Simulation summary

V2MoMn (space group P4/mmm), neutral Mo-on-Mn antisite defect (Mo_Mn), 32 atoms per supercell, pure elements as reference by HSE06 hybrid DFT (remark: doubtful: it includes the strain energy of another functional's geometry) -> defect formation energy -1.41 eV